Calculated properties

When Sr₂NiCuSb₂ (P-6m2, no. 187) is calculated with PBEsol, the elastic constant C33 is 73.03 GPa, the elastic constant C44 is 31.22 GPa, the VRH Poisson's ratio is 0.277, the polycrystalline longitudinal sound velocity is 4.069 km/s, the vt (polycrystal) is 2.261 km/s and the Debye characteristic temperature from elastic data is 256.8 K.
We ran PET-MAD-S 1.6+D3(BJ) (machine-learned potential) on In3AlGaSb5 (Cm) and found that its polycrystalline longitudinal sound velocity is 3.764 km/s, its vt (polycrystal) is 2.056 km/s and its Debye characteristic temperature from elastic data is 215.1 K.
When EuAg₃Ga (I4mm, no. 107) is calculated with HSE06 (remark: doubtful: it relaxed to a cell whose proportions differ from the given one's by over 8%), the magnetization M is 1.44 μB per atom.
We ran PBEsol+DMFT on Ta₂WTi (Fm-3m, no. 225) and found that its maximum PM-phase persistent d-shell moment is 0.313 Bohr magnetons, its max. d-shell μ_inst is 1.643 Bohr magnetons and its m*/m_band is 1.113.
We ran PET-OMat-S (machine-learned potential) on Cd2HgTe3 (P-4m2) and found that its cell volume per atom is 36.6 A^3/atom.
We ran PBEsol on ordered GaAs₀.₇₅Sb₀.₂₅ (P3m1, no. 156) and found that its lowest optical phonon frequency at Γ (imaginary shown as negative) is 38.99 cm-1, its lattice thermal conductivity at room temperature, averaged over x, y and z is 18.73 W/(m·K), its κ_lat ⊥ c at room temperature is 20.53 W/(m·K), its lattice thermal conductivity in the c direction at room temperature is 15.14 W/(m·K) and its isotropic average of the lattice thermal conductivity tensor at room temperature in the absence of isotopic disorder is 19.06 W/(m·K).
When Na₃H₂At (I4/mmm, no. 139) (-2% biaxial strain in the (001) plane) is calculated with PBEsol, the cell volume per atom is 20.0 A^3/atom.
We ran PBEsol on WSi₂C₃ (Imm2, no. 44) (+1.5% uniaxial strain along [001]) and found that its lowest optical phonon frequency at Γ (imaginary shown as negative) is 169.0 cm-1.
When CdHg₅S₂Se₄ (P1, no. 1) is calculated with PBEsol, the heat of formation is -0.27 eV per atom.
We ran r2SCAN on LaNiBi (F-43m, no. 216) and found that its unit cell dimension a is 6.705 Å, its D_calc is 8.958 g/cm^3, its average nearest-neighbour interatomic distance is 2.903 Å and its mean separation ⟨d⟩ between nickel and its 8 closest neighbors is 2.903 Å.
When MgSnO₃ (Cmcm, no. 63) is calculated with MACE-MPA-0 (machine-learned potential), the cell volume per atom is 11.2 A^3/atom.
When TiSiC2 (R3m) is calculated with r2SCAN (remark: without LO-TO splitting), the highest phonon wavenumber at q = 0 (without LO–TO splitting) is 768 cm-1.